Calculated properties

According to DFT (PBEsol), tetragonal AlGaSc2N4 (space group P4mm, #99) has an energy relative to the P4/mmm order of -70.25 meV/atom.